Calculated properties

crystal & symmetry & system & theory & remark & result \\
\hline
N$_{2}$ on Al/Cu-terminated θ-CuAl$_{2}$(101) & - & - & detailed balance with unit sticking on optB88-vdW//rev-vdW-DF2 & the same calculation in rev-vdW-DF2 missed its lab check on binding energies & log10 of the desorption rate constant in s⁻¹ (200 °C) 12.0; log10 of the desorption rate constant in s⁻¹ (300 °C) 12.1; log10 of the desorption rate constant in s⁻¹ (400 °C) 12.1 \\
unsaturated bond on a Ga atom bonded to three N atoms, close to the interface of SiO$_{2}$ on the polar faces of Al$_{0.25}$Ga$_{0.75}$N & - & 0.6 Å into the Al0.25Ga0.75N from interface 1, the metal face, (0001), of Al0.25Ga0.75N against SiO2, total charge 0, reaction: among the atoms of Ga• + NH3, a step that breaks N-H and forms Ga-H & r2SCAN+rVV10 & one path at one site in one model; not checked against measurements & energy of the initial state relative to the neutral dangling bond alone and NH3 in the gas -1.48 eV; energy of the final state relative to the neutral dangling bond alone and NH3 in the gas -0.21 eV \\
OH-terminated m-ZrO$_{2}$(-111) (4.5 bridging OH nm⁻²) & - & surface Zr atom (bonded to 8 O; 1.9 Å below the adsorbate-free surface's top heavy atom) beside intact adsorbed Si(nPr)(OMe)3, adsorbed at an areal density of 0.75/nm² & r2SCAN on r2SCAN+rVV10 geometries & a bond of the surface opens & Bader charge of Zr (ground state) 2.67 e; Bader charge of Zr (with the core hole, counting its charge) 2.71 e \\
low-density a-InGaZnO$_{4}$ (ρ = 5.24 g/cm³) & - & O atom (neighbours Ga at 1.86 Å (which has 4 O), Ga at 1.90 Å (4 O), Zn at 2.03 Å (4 O), Zn at 2.27 Å (4 O)), no defects, quench #7, broadening = 1 eV, energy calibrated to expt. ZnO peak & r2SCAN with a full core hole & such values missed their lab check; a learned potential made the glass & onset of the O K-edge absorption (where the cross-section reaches 0.25 Mb) 533.02 eV; centroid of the O K-edge absorption (over 528 to 548 eV) 538.60 eV; peak energy of the O K-edge absorption (1st of 3 peaks) 535.4 eV; peak energy of the O K-edge absorption (2nd of 3 peaks) 538.2 eV; peak energy of the O K-edge absorption (3rd of 3 peaks) 546.5 eV \\
W & Im-3m & kink in the [1-11]-directed step bounding the (110) terrace, kinked (17 14 -5) surface without reconstruction, kink separation 11.8 Å, terraces of width 9.2 Å, 11-coordinate tungsten atom counting bonds up to 3.28 Å & GGA-PBEsol & - & outward displacement from the bulk site (normal to the vicinal surface) 0.00 Å; mean change in its bond lengths from the bulk -0.5 %; centre of its occupied d states (relative to the Fermi level) -2.57 eV \\
gaseous Ir(EtCp) & - & name: (ethylcyclopentadienyl)iridium & binary-encounter-Bethe (BEB) theory on G0W0 levels//ωB97X-D3(BJ) & not checked against measurements & total electron-impact ionization cross section at 50 eV 26.6 Å²; total electron-impact ionization cross section at 70 eV 27.5 Å²; total electron-impact ionization cross section at 100 eV 26.3 Å²; total electron-impact ionization cross section at 200 eV 20.5 Å²; total electron-impact ionization cross section at 500 eV 11.9 Å²; total electron-impact ionization cross section at 1000 eV 7.18 Å² \\
reactant complex of the gas-phase protolysis Rh(EtCp)(cod) + HCl → Rh(cod)Cl + EtCpH & - & singlet; EtCpH: 1-ethylcyclopentadiene, cod: 1,5-cyclooctadiene & ωB97X-D3(BJ) & - & Rh-C distance (bond that the reaction breaks) 2.19 Å; Rh-C Mayer bond order (bond that the reaction breaks) 1.84; H-Cl distance (bond that the reaction breaks) 1.30 Å; H-Cl Mayer bond order (bond that the reaction breaks) 0.89; Rh-Cl distance (bond that the reaction forms) 3.83 Å; Rh-Cl Mayer bond order (bond that the reaction forms) 0.04 \\
amorphous 10:1:1 indium-gallium-zinc oxide & - & O atom (bonded to 3 In and 1 Zn; 2.86 Å from the defect) at an O vacancy (charge +2; the missing O was bonded to 4 In; nearest metals In at 2.1 Å, In at 2.4 Å, In at 2.4 Å, In at 2.7 Å and In at 3.6 Å) & HSE06 on r2SCAN geometries & such values missed their lab check; a learned potential made the glass & quadrupole coupling C_Q of ¹⁷O 2.81 MHz \\
transition state of the gas-phase protolysis WH(CH3O)Cp2 + CH3OH → W(CH3O)2Cp2 + H2 & - & singlet pathway & ωB97X-D3(BJ) & - & W-H distance (breaking bond) 1.91 Å; W-H Mayer bond order (breaking bond) 0.49; H-O distance (breaking bond) 1.22 Å; H-O Mayer bond order (breaking bond) 0.37; W-O distance (forming bond) 2.07 Å; W-O Mayer bond order (forming bond) 0.61 \\
BP:O (F-43m, [O] = 2.7×10²¹ cm⁻³, 6.25% of the P sublattice) & - & ordered doping, neutral 3m-symmetry centers, lattice parameters constrained to undoped r2SCAN values, excluding spin-orbit coupling & r²SCAN & not checked against measurements & magnetic moment per dopant 1 μB; magnetic moment on O 0.04 μB; magnetic moment on O's neighbors 0.33 μB \\
Ru substituting for Mo at the (211) twin boundary in C11b MoSi2 & - & most stable site, one solute atom per 0.85 nm² & r²SCAN & - & shortest Ru-Si distance from the solute 2.48 Å; shortest Ru-Mo distance from the solute 3.07 Å; Bader charge of the Ru solute -0.76 e; Voronoi volume of the Ru solute 13.7 Å³ \\
the aqueous cleavage of the Al-O bond of Al(OH)2(H2O)-OSi(OH)3 (a cluster model of a silicate of Al) by OH⁻ & - & 3 further explicit waters, etchant at 1 mol/L, hydrolysis & r2SCAN-D4/SMD//B3LYP-D4 & this method missed its lab check; includes the metal's uptake of water; the metal may hold too few waters; forms with a further bridge, which can be much lower, were left out & Gibbs energy of the reactant complex relative to the separated reactants (25 °C) -79.9 kJ/mol; Gibbs energy of the transition state relative to the separated reactants (Al-O breaks, 25 °C) -25.9 kJ/mol; Gibbs energy of the product complex relative to the separated reactants (25 °C) -64.5 kJ/mol \\
rutile GeO$_{2}$ & P4$_{2}$/mnm & substitutional technetium impurity at the germanium site, spin state with total moment 3 μB for defect charge 0 and 2 μB for defect charge -1 & r²SCAN & one charge would lose its carrier to a band; such energies were too low in their lab check & vertical photoionization energy (electron release from charge -1) 0.33 eV; vertical emission energy if radiative (hole capture at charge -1) 2.17 eV \\
a single Ag adatom on bare rutile TiO2(110) & - & - & HSE06+D3(BJ)//r2SCAN+rVV10 & the same calculation in r2SCAN+rVV10 missed its lab check on metal adatoms; the program warned about an electronic state; may depend on the cell and k-mesh; depends on the slab's thickness & adsorption energy from the free atom (negative if bound) -0.706 eV \\
single Nb atom on freestanding 1T-PtS$_{2}$ monolayer with two S vacancies at nearest sites on opposite faces & - & - & RPBE on r2SCAN+rVV10 geometries & the same calculation in r2SCAN+rVV10 missed its lab check; may not be converged; the empty opening is metastable & energy relative to the free atom (at the transition state for passing through) -4.59 eV \\
CZr & Fm-3m & chromium diffusion by exchange with a vacancy, substituting for Zr, as a complex with a vacant Zr site & r²SCAN & - & Bader charge of Cr (in the lowest state) 1.32 e; magnetic moment of Cr (in the lowest state) 2.20 μB; relaxation volume (in the lowest state) -4.0 Å³; shortest Cr-C distance (in the lowest state) 2.08 Å \\
initially clean TiN(100) with 5.6 O atoms added per nm² & - & recoil ejection of TiO2 from the surface, E$_{kick}$ = 16.89 eV away from the surface along its normal, on TiO$_{2}$ as a whole incl. bridging ligands, single run, 2 Ti-N and 2 O-Ti anchoring bonds, Ti 1.04 Å below the topmost atom, 0.71 nm² cell, 0 K & r2SCAN molecular dynamics & - & force pulling the TiO2 back (at 8.41 fs) 7.44 eV/Å; force pulling the TiO2 back (at 17.26 fs) 7.08 eV/Å; force pulling the TiO2 back (at 28.59 fs) 5.06 eV/Å; force pulling the TiO2 back (at 40.54 fs) 3.54 eV/Å; force pulling the TiO2 back (at 56.41 fs) 2.44 eV/Å; force pulling the TiO2 back (at 73.26 fs) 1.83 eV/Å \\
SnF$_{4}$(001) surface & - & reaction Sn* + 4 F* + 2 C2H6(g) → Sn vacancy + SnF2(C2H5)2(g) + 2 HF(g) at a top Sn atom (originally bonded to 6 F), periodic surface cell, 1.65 nm² in area & r2SCAN+rVV10 & this method missed its lab check on which materials etch & overall reaction energy per atom removed 5.64 eV \\
sublimation 1/2 La2(C2H12B2N)6(s) → LaB6C6H36N3(g) (C2H12B2N has SMILES [BH3-][N+]([BH3-])(C)C) & - & molecular crystal, space group Pna21, 4 formula units per primitive cell, hypothetical packing copied from the Y analogue & PBE0-D4//rev-vdW-DF2 & the same calculation in rev-vdW-DF2 missed its lab check on differences between like compounds & static sublimation energy (no vibrations) 113.2 kJ/mol; sublimation enthalpy at 298 K (estimated as the static energy minus 2RT) 108.3 kJ/mol \\
substitutional point defect Fe_N in an unsupported h-BN monolayer & - & - & r2SCAN+rVV10 & the conduction band edge is a weakly bound state; such values missed their lab check & transition level below conduction band (+2/+1) 7.09 eV; transition level below conduction band (+1/0) 4.04 eV; transition level below conduction band (0/-1) 1.16 eV \\
aqueous equilibrium [Co(NO3)2(H2O)3] + NO3⁻ ⇌ [Co(NO3)3(H2O)3]⁻ & - & ligand, in any protonation state: nitrate & PBE0-D3(BJ)/SMD//B3LYP-D4 with 12 explicit outer waters & the same calculation in ωB97M-V/SMD missed its lab check; the method's mean absolute error on like measurements is 3.3 log units & log10 of the binding constant at 25 °C -0.5 \\
diamond-cubic Ge & - & defect pair of substitutional gallium and substitutional carbon, at the measured lattice, charge -1, atom: Ga with 1 C at 2.09 Å and 3 Ge at 2.49 Å, part of the defect & PBEsol ΔSCF on r2SCAN geometries & such values missed their lab check, which had only other elements; one k-point can split like atoms by about 0.3 eV & core-level Ga 2p binding-energy shift (relative to Ga on Ge's site at charge -1) 0.23 eV \\
Al vacancy near the Si$_{3}$N$_{4}$/Al$_{0.25}$Ga$_{0.75}$N interface, polar faces of Al$_{0.25}$Ga$_{0.75}$N & - & d = 5.8 Å from interface 1 on the Al$_{0.25}$Ga$_{0.75}$N side, metal-polar Al$_{0.25}$Ga$_{0.75}$N (0001) contacting Si$_{3}$N$_{4}$, 4×N coordination & r²SCAN & one site in one model; the defect moves or rebonds away from this site; a broken-symmetry spin state; the same calculation in HSE06 missed its lab check & effective correlation energy U (charge +2) -0.03 eV; effective correlation energy U (charge +1) -1.14 eV \\
a-In-Zn-O (cation ratio In:Zn = 1:5) & - & Zn atom (bonded to 4 O; 2.88 Å from the defect) at interstitial H (charge -1; as a hydroxyl; nearest metals Zn at 2.4 Å, Zn at 2.5 Å, Zn at 2.7 Å, Zn at 2.8 Å and In at 2.8 Å) & LAK on r2SCAN geometries & such values missed their lab check; a learned potential made the glass; it may ionize in a larger cell; metals trap two of the electrons, and in HSE06 such forms are almost never as stable as charge +1; includes a lasting rearrangement of the glass & quadrupole coupling C_Q of ⁶⁷Zn 18.1 MHz \\
the reaction cyclo[CCH2CHCHCCH2CHCH]* + O* → cyclo[CCH2CHCHCCHCHCH]* + OH* on Rh(100) & - & - & r2SCAN+rVV10//rev-vdW-DF2 & the same calculation in rev-vdW-DF2 missed its lab check; a lower path, on which other bonds change too, may exist & activation barrier from the separately adsorbed reactants 1.14 eV \\
alpha-Al$_{2}$O$_{3}$ & R-3c & substitutional arsenic impurity at the oxygen site, N↑ − N↓ equivalent to 0 μB at q = +3 and 1 μB at q = +2, higher-lying local minimum at q = +3 & DD-r2SCAN & it has rearranged away from the named sites; one charge is never the lowest (negative U) & transition level above valence band (+3/+2) 3.99 eV; transition level below conduction band (+3/+2) 6.16 eV \\
HfO$_{4}$Zr & Pc & defect pair of an oxygen-site vacancy and a substitutional tungsten impurity at the hafnium site, polar orthorhombic phase, alternating Hf/Zr (001) layers, charge state +2, O site coordinated by 2 Hf (2.13–2.25 Å) and 2 Zr (2.13–2.26 Å) & r²SCAN & the ground state's spin is unsure & Bader charge of Hf (one atom 3.0 Å from the defect's centre) 2.61 e; Bader charge of O (one atom 3.0 Å from the defect's centre) -1.32 e; Bader charge of O (mean over 2 atoms 3.1 Å from the defect's centre) -1.33 e; Bader charge of O (one atom 3.2 Å from the defect's centre) -1.36 e; Bader charge of O (one atom 3.4 Å from the defect's centre) -1.34 e; Bader charge of O (one atom 4.3 Å from the defect's centre) -1.31 e \\
amorphous 1:3:6 indium-gallium-zinc oxide & - & O atom (bonded to 2 Ga and 1 Zn; to 1 Ga and 2 Zn without the defect; 2.52 Å from the defect) at an O vacancy with one H 2.9 Å away (charge -1; as H on metal; the missing O was bonded to 1 Ga and 3 Zn; the metals nearest to the vacant site are Zn at 1.7 Å, Ga at 1.7 Å, Zn at 1.7 Å, Zn at 2.6 Å and Zn at 2.9 Å) & r²SCAN & such values missed their lab check; a learned potential made the glass; metals trap two of the electrons, and in HSE06 such forms are almost never as stable as charge +1 & quadrupole coupling C_Q of ¹⁷O 5.50 MHz; field-gradient asymmetry η 0.26 \\
1L MgCl$_{2}$ on 1L PtS$_{2}$ in parallel orientation with AbC BcA registry & - & atomic planes listed from the bottom, A/B/C for anions, layers strained to share one in-plane unit cell & LDA & not checked against measurements & valence band maximum relative to the vacuum above -6.346 eV; conduction band minimum relative to the vacuum above -4.618 eV \\
Nb & Im-3m & Be migration by the vacancy mechanism, on Nb's site, paired with a vacancy of Nb & r²SCAN & - & Bader charge of Be (in the lowest state) -0.20 e; magnetic moment of Be (in the lowest state) 0 μB; relaxation volume (in the lowest state) -16.6 Å³; shortest Be-Nb distance (in the lowest state) 2.76 Å \\
gas-phase oxidative addition Ru(tmm)(CO)2 + H2S → RuH(tmm)(SH)(CO)2 & - & tmm: trimethylenemethane & r2SCAN-D4//ωB97X-D3(BJ) & the same calculation in ωB97M-V missed its lab check on activation energies & activation enthalpy at 298 K (from separated reactants, triplet path) 87.9 kJ/mol \\
wurtzite BeO & P63mc & interstitial Ag, with the pure elements as reservoirs & HSE & a lower state may be missing; not checked against measurements & formation energy with Fermi level in mid gap 10.93 eV; most stable charge with Fermi level in mid gap 1 e; formation energy with Fermi level at valence band top (charge +3) 4.56 eV; formation energy with Fermi level at valence band top (charge +2) 4.65 eV; formation energy with Fermi level at valence band top (charge +1) 6.14 eV \\